When the (001) surface of YNi₂Ge₂ in #139 (spin polarisation off) is calculated with r2SCAN, the surface formation energy is 1.51 J/m^2.

When WS₂ containing 10^20.7 Nb atoms/cm³, grown at 900 °C and anion richness 1 (0 = anion-poor, 1 = anion-rich) is calculated with VASP (PBEsol with hybrid band edges), the log10 of the hole concentration in cm⁻³ is 20.70 and the thermodynamic supersaturation is 0.299 eV.

When NaZr₄Se₅ in #194 is calculated with r2SCAN, the crystal density is 6.21 g/cm³, the cohesive energy (E_coh) is 5.18 eV atom⁻¹ and the N(E_F) is 0.398 per eV per atom.

We ran PBE on Th4CN3 in Pm-3m and found that its formation energy per atom is -1.24 eV atom⁻¹.